Calculations on ZnNi3B4O10 (P1, no. 1) with HSE06, on the structure from r²SCAN+U, of the electrons alone, at long wavelengths yield an optical birefringence of 0.106 and a refractive index n of 1.804.
Calculations on NaO3 (Imm2) with HSE06, on the structure from r²SCAN+U, of the electrons alone, at long wavelengths yield an optical birefringence of 0.416 and a refractive index n of 1.522.